Simulation summary

Tetrakis(dimethylamido)hafnium adsorbed on a full inhibitor layer of (3-aminopropyl)triethoxysilane (bound by APTES + H* → SiC7H18NO2* + C2H6O; 1.7 per nm²) on amorphous HfO₂ surface bearing 6.7 OH groups per nm² (1.19 nm² surface unit cell) was studied in transition-state theory on HSE06-D3(BJ)//r2SCAN+rVV10 (remark: not checked against measurements; one patch of a glass that a learned potential made; with estimated vibrations), where its Arrhenius activation energy for molecular desorption (250 °C) equals 0.85 eV, its log10 of the rate coefficient for molecular desorption in s⁻¹ at 150 °C equals 8.9, its log10 of the rate coefficient for molecular desorption in s⁻¹ at 250 °C equals 10.9 and its log10 of the rate coefficient for molecular desorption in s⁻¹ at 350 °C equals 12.2.
Within rev-vdW-DF2//r2SCAN+rVV10, the reaction Ru(EtCp)2 → C14H17Ru* + H* (by C-H scission; Ru(EtCp)2 = bis(ethylcyclopentadienyl)ruthenium) at a full inhibitor layer of pinacolborane (bound by HBpin → BC6H12O2* + ½ H2; 2.5 per nm²) on pristine Ru(0001) (1.57 nm² surface unit cell) (remark: not checked against measurements) is found to have a ΔETS (vs. separated reactants) of 1.51 eV, a transition-state energy relative to the adsorbed state of 2.07 eV, a ΔE‡ shift of the TS level by the inhibitor (inhibited − uninhibited, best site on each) of 3.35 eV and an energy of the adsorbed products relative to the separated reactants of 0.84 eV.
The initial uptake of dimethylbis(methylcyclopentadienyl)hafnium with no inhibitor on bare C54-TiSi₂(001) surface relative to amorphous SiO₂ (OH density 4.1 nm⁻²) (precursor supplied at 10 Pa) was studied in transition-state theory on r2SCAN+rVV10 (no better than guessing on published processes) (remark: this method missed its lab check on sticking probabilities; first steps on ideal surfaces, not a film's selectivity; one patch of a glass that a learned potential made; the slab has a lower form; this approach missed its lab check on selectivity; uptake on TiSi2(001) may be too high), where its log₁₀ of the uptake selectivity ratio, TiSi₂(001) over SiO₂, at 150 °C equals 0.7, its log₁₀ of the uptake selectivity ratio, TiSi₂(001) over SiO₂, at 250 °C equals 1.7 and its log₁₀ of the uptake selectivity ratio, TiSi₂(001) over SiO₂, at 350 °C equals 2.3.
Within r2SCAN+rVV10, the reaction O-[C4H12NSi]* + Mo(NMe2)4 → O-Mo(NMe2)3* + [C4H12NSi]NMe2 (Mo(NMe2)4 = tetrakis(dimethylamido)molybdenum) at a full inhibitor layer of bis(dimethylamino)dimethylsilane (bound by SiMe2(NMe2)2 + H* → SiC4H12N* + C2H7N; 2.1 per nm²), less one molecule per cell, on amorphous SiO₂ surface bearing 4.1 OH groups per nm² (1.45 nm² surface unit cell) (remark: not checked against measurements; one patch of a glass that a learned potential made; the reference layer relaxed to a lower form; the slab has a lower form) is found to have an energy of the adsorbed products relative to the separated reactants of 0.14 eV and an E(separated products) − E(separated reactants) of 0.87 eV.
Within optB88-vdW//r2SCAN+rVV10, tetrakis(dimethylamido)hafnium adsorbed on a full inhibitor layer of pyridine (bound by pyridine → pyridine*; 1.9 per nm²), less one molecule per cell, on disordered RuO2 layer on Ru(0001), with 3.8 OH per nm² (a model of ruthenium's native oxide) (1.57 nm² cell) (remark: not checked against measurements; its electronic state is in doubt; one patch of a glass that a learned potential made) is found to have a molecular ΔE_ads (negative for binding) of -2.14 eV.
The reaction Ru(tmm)(CO)3 → Ru(tmm)(CO)2* + CO (Ru(tmm)(CO)3 = tricarbonyl(trimethylenemethane)ruthenium) at a full inhibitor layer of pinacolborane (bound by HBpin + H* → BC6H12O2* + H2; 1.7 per nm²) on amorphous Si₃N₄ film surface with NH₂ and NH site densities of 4.3 and 4.3 nm⁻², respectively (1.16 nm² supercell, gas pressure 10 Pa) was studied in transition-state theory on ωB97M-V//r2SCAN+rVV10 (remark: not checked against measurements; a spectator ligand has slipped on or left its metal; from a constrained structure, not a true saddle; its edge-sharing tetrahedra may be unusually reactive; one patch of a glass that a learned potential made; the constraint may raise the top; the slab has a lower form; with estimated vibrations), where its log10 of net reaction events per site per second at 150 °C, disregarding competing reactions equals -27.1, its log10 of net reaction events per site per second at 250 °C, disregarding competing reactions equals -22.0 and its log10 of net reaction events per site per second at 350 °C, disregarding competing reactions equals -18.5.
Within optB88-vdW//r2SCAN+rVV10, the reaction C2H5O* + H2O → EtOH + OH* at a full inhibitor layer of ethanol (bound by EtOH → C2H5O* + H*; 5.1 per nm²) on bare TiSi₂(001) in the C54 phase (1.57 nm² surface unit cell) (remark: r2SCAN+rVV10 missed its lab check on layers' densities and losses; other bonds change too; the reference surface relaxed to a lower form; the slab has a lower form; the surface rearranged as it relaxed) is found to have an energy of the adsorbed products relative to the separated reactants of -0.41 eV, an E(separated products) − E(separated reactants) of 0.65 eV and a byproduct desorption energy, E_des of 1.06 eV.
Within r2SCAN+rVV10, H2 adsorbed on amorphous WO3 with 4.1 OH per nm² (a model of tungsten's native oxide), carrying the product of O-H* + Ru(acac)3 → O-Ru(acac)2* + Hacac (1.46 nm² cell) (remark: one patch of a glass that a learned potential made; the precursor's own reaction is doubtful) is found to have a change in the cell's dipole moment on adsorption (positive if its positive end points outward) of 0.07 e Å, a ZPE correction to the adsorption energy of 0.06 eV and an entropy of adsorption in the harmonic approximation at 250 °C and 1 bar of -81 J/(mol K).
The reaction O-H* + MoO2Cl2 → O-MoO2Cl* + HCl at a full inhibitor layer of octylphosphonic acid (bound by OctPO3H2 → OctPO3H2*; 4.5 per nm²) on amorphous Al₂O₃ surface bearing 7.2 OH groups per nm² (1.11 nm² surface unit cell) was studied in HSE06-D3(BJ)//r2SCAN+rVV10 (remark: not checked against measurements; an unconfirmed saddle; one patch of a glass that a learned potential made; the reference layer relaxed to a lower form; the slab has a lower form), where its ΔETS (vs. separated reactants) equals 1.74 eV and its transition-state energy relative to the adsorbed state equals 2.24 eV.
Within transition-state theory on r2SCAN+rVV10, the reaction C2H5S* → C2H4 + SH* at a full inhibitor layer of diethyl disulfide (bound by Et2S2 → 2 C2H5S*; 2.8 per nm²) on TiN (100), bare (1.78 nm² surface unit cell) (remark: this method missed its lab check on layers' densities and losses; a lower path may exist; the loss may only thin the layer; with estimated vibrations) is found to have a log10 of net reaction events per site per second at 150 °C, disregarding competing reactions of -9.0, a log10 of net reaction events per site per second at 250 °C, disregarding competing reactions of -4.5, a log10 of net reaction events per site per second at 350 °C, disregarding competing reactions of -1.5 and a log10 of net reaction events per site per second at 450 °C, disregarding competing reactions of 0.7.
The reaction [C4H9S]* + Hf(NMe2)4 → NMe2* + [C4H9S]Hf(NMe2)3 (Hf(NMe2)4 = tetrakis(dimethylamido)hafnium) at a full inhibitor layer of butanethiol (bound by BuSH → C4H9S* + ½ H2; 6.5 per nm²) on NiAl (110), bare (0.92 nm² surface unit cell) was studied in r2SCAN+rVV10 (remark: not checked against measurements; a higher saddle may lie on the way; a surface atom is drawn up, over an unknown barrier; an inhibitor lifts off the surface, over an unknown barrier; from a constrained structure, not a true saddle; includes a rearrangement of the surface; the products lie above the transition state; the top may be a constrained point on the way into the layer), where its ΔETS (vs. separated reactants) equals 2.09 eV.
The reaction [C4H9O3P]H* + Hf(NMe2)4 → [C4H9O3P]Hf(NMe2)3* + HNMe2 (Hf(NMe2)4 = tetrakis(dimethylamido)hafnium) at a full inhibitor layer of butylphosphonic acid (bound by BuPO3H2 → PC4H10O3* + ½ H2; 4.8 per nm²), less one molecule per cell, on bare Pt(111) (1.67 nm² cell) was studied in optB88-vdW//r2SCAN+rVV10 (remark: not checked against measurements; the reference layer relaxed to a lower form), where its energy of the adsorbed products relative to the separated reactants equals -2.98 eV and its E(separated products) − E(separated reactants) equals -1.76 eV.
Within transition-state theory on optB88-vdW//r2SCAN+rVV10, the reaction Ru(tmm)(CO)3 → Ru(tmm)(CO)2* + CO* (Ru(tmm)(CO)3 = tricarbonyl(trimethylenemethane)ruthenium) on W(110) + (2×1)-O(3-fold hollow) at θ = 1/2 (1.13 nm² supercell, gas pressure 10 Pa) (remark: r2SCAN+rVV10 missed its lab check on sticking probabilities; a lower path may exist; a lower, reacted state exists; the saddle may be that of another motion) is found to have a log10 of the reverse rate constant in s⁻¹ at 250 °C of 9.2.
The reaction RuCpEt(CO)2 → Ru(C5H5)Et(CO)* + CO (RuCpEt(CO)2 = dicarbonyl(cyclopentadienyl)(ethyl)ruthenium) on w-CoO(0001) with a bridging OH density of 5.7 × 10¹⁴ cm⁻² (Co native oxide model) (1.40 nm² surface unit cell) was studied in HSE06-D3(BJ)//r2SCAN+rVV10 (remark: r2SCAN+rVV10 missed its lab check on barriers; a higher saddle may lie on the way), where its transition-state energy relative to the adsorbed state equals 2.17 eV and its ΔETS (vs. separated reactants) equals 1.34 eV.
Within transition-state theory on r2SCAN+rVV10, bis(ethylcyclopentadienyl)ruthenium adsorbed on a full inhibitor layer of p-toluidine (bound by toluidine → C7H8N* + ½ H2; 4.0 per nm²) on pristine Cu(111) (1.48 nm² supercell, gas pressure 10 Pa) (remark: not checked against measurements; with estimated vibrations) is found to have a log10 θeq of the intact molecule at 250 °C, neglecting reactions of -9.1.
Within optB88-vdW//r2SCAN+rVV10, the reaction HfCp(OMe)3 → Hf(C5H5)(OMe)2* + OMe* (HfCp(OMe)3 = (cyclopentadienyl)trimethoxohafnium) on bare cubic TaN(100), distorted (1.54 nm² surface unit cell) (remark: r2SCAN+rVV10 missed its lab check on barriers; a structure isn't fully relaxed; its electronic state is in doubt; the ideal slab's distortion is peculiar to this cell) is found to have a transition-state energy relative to the adsorbed state of 1.78 eV and a ΔETS (vs. separated reactants) of -2.40 eV.
The reaction Hf(NMe2)4 → Hf(NMe2)3* + NMe2* (Hf(NMe2)4 = tetrakis(dimethylamido)hafnium) at a full inhibitor layer of aniline (bound by aniline → C6H6N* + ½ H2; 3.4 per nm²) on pristine W-terminated WC(0001) surface (0.88 nm² supercell, gas pressure 10 Pa) was studied in transition-state theory on optB88-vdW//r2SCAN+rVV10 (remark: not checked against measurements; crowded by its periodic images; from a constrained structure, not a true saddle; the final products' energy is unknown; the layer has a lower form; with estimated vibrations), where its log10 of net reaction events per site per second at 150 °C, disregarding competing reactions equals -73.2, its log10 of net reaction events per site per second at 250 °C, disregarding competing reactions equals -60.6 and its log10 of net reaction events per site per second at 350 °C, disregarding competing reactions equals -51.9.
Within optB88-vdW//r2SCAN+rVV10, tricarbonyl(trimethylenemethane)ruthenium adsorbed on a full inhibitor layer of butylphosphonic acid (bound by BuPO3H2 → PC4H10O3* + ½ H2; 5.4 per nm²), less one molecule per cell, on pristine Co(0001) (1.47 nm² surface unit cell) (remark: not checked against measurements) is found to have a molecular ΔE_ads (negative for binding) of -0.86 eV.
The reaction Ru(chd)(CO)2* + H2 → Ru(chd)(CO)2(H2) (which leaves the surface) on amorphous MoO3 with 4.1 OH per nm² (a model of molybdenum's native oxide), carrying the product of Ru(chd)(CO)3 → Ru(chd)(CO)2* + CO (1.46 nm² cell, gas at 10 Pa) was studied in transition-state theory on r2SCAN+rVV10 (remark: not checked against measurements; a spin crossing wasn't calculated; no saddle was found; one patch of a glass that a learned potential made; the barrier from the intact adsorbed state is unknown; the precursor's own reaction is doubtful), where its log10 of the reactive uptake coefficient at 250 °C equals -8.2.
The reaction Ru(C6H6)* + H2 → RuH(C6H6·H)* on hydroxylated monoclinic ZrO2(-111), with 4.5 bridging OH per nm², carrying the product of Ru(C6H6)(chd) → Ru(C6H6)* + chd (1.33 nm² supercell, gas pressure 10 Pa) was studied in transition-state theory on HSE06-D3(BJ)//r2SCAN+rVV10 (remark: not checked against measurements; a lower path may exist; the path runs on past a lower product; with estimated vibrations), where its log10 of the reverse rate constant in s⁻¹ at 250 °C equals 8.3.